Calculated properties

Cd–Ta pair (neutral atoms, isolated), lowest-lying state found, measured from the free-atom dissociation limit by scalar-relativistic ωB97M-V (remark: not checked against measurements; lacks spin-orbit coupling, which matters here) -> interaction energy (1.8 Å apart) 10.37 eV, interaction energy (2 Å apart) 4.970 eV, interaction energy (2.2 Å apart) 2.142 eV, interaction energy (2.4 Å apart) 0.787 eV, interaction energy (2.6 Å apart) 0.170 eV, interaction energy (2.8 Å apart) -0.089 eV
Mn–Pt pair (neutral atoms, isolated), lowest-lying state found, measured from the free-atom dissociation limit by scalar-relativistic Hartree-Fock (remark: not checked against measurements) -> interaction energy (0.3 Å apart) 10708.0 eV, interaction energy (0.35 Å apart) 7107.7 eV, interaction energy (0.4 Å apart) 4819.7 eV, interaction energy (0.45 Å apart) 3376.0 eV, interaction energy (0.5 Å apart) 2432.9 eV, interaction energy (0.6 Å apart) 1325.9 eV
Ge–Kr pair (neutral atoms, isolated), lowest-lying state found, measured from the free-atom dissociation limit by scalar-relativistic ωB97M-V (remark: not checked against measurements) -> interaction energy (1.2 Å apart) 63.36 eV, interaction energy (1.3 Å apart) 43.18 eV, interaction energy (1.4 Å apart) 29.46 eV, interaction energy (1.5 Å apart) 20.13 eV, interaction energy (1.6 Å apart) 13.78 eV, interaction energy (1.8 Å apart) 6.472 eV
Ge–Re pair (neutral atoms, isolated), lowest-lying state found, measured from the free-atom dissociation limit by scalar-relativistic ωB97M-V (remark: not checked against measurements) -> interaction energy (0.8 Å apart) 476.4 eV, interaction energy (0.9 Å apart) 289.6 eV
Sc–Ta pair (neutral atoms, isolated), lowest-lying state found, measured from the free-atom dissociation limit by scalar-relativistic r2SCAN (remark: not checked against measurements; lacks spin-orbit coupling, which matters here) -> interaction energy (1.6 Å apart) 5.040 eV, interaction energy (1.8 Å apart) 0.037 eV, interaction energy (2 Å apart) -1.754 eV, interaction energy (2.2 Å apart) -2.124 eV
V–Cr pair (neutral atoms, isolated), lowest-lying state found, measured from the free-atom dissociation limit by scalar-relativistic ωB97M-V (remark: not checked against measurements) -> interaction energy (0.2 Å apart) 10328.1 eV, interaction energy (0.25 Å apart) 6375.6 eV, interaction energy (0.3 Å apart) 4084.8 eV, interaction energy (0.35 Å apart) 2732.2 eV, interaction energy (0.4 Å apart) 1909.9 eV, interaction energy (0.45 Å apart) 1389.0 eV
Ni–Rh pair (neutral atoms, isolated), lowest-lying state found, measured from the free-atom dissociation limit by scalar-relativistic PBE0 (remark: not checked against measurements) -> interaction energy (0.3 Å apart) 8024.7 eV, interaction energy (0.35 Å apart) 5390.2 eV, interaction energy (0.4 Å apart) 3733.1 eV, interaction energy (0.45 Å apart) 2669.3 eV, interaction energy (0.5 Å apart) 1960.6 eV, interaction energy (0.6 Å apart) 1029.9 eV
Os–Pt pair (neutral atoms, isolated), lowest-lying state found, measured from the free-atom dissociation limit by scalar-relativistic ωB97M-V (remark: not checked against measurements; lacks spin-orbit coupling, which matters here) -> interaction energy (1.8 Å apart) 3.274 eV, interaction energy (2 Å apart) -1.241 eV, interaction energy (2.2 Å apart) -2.558 eV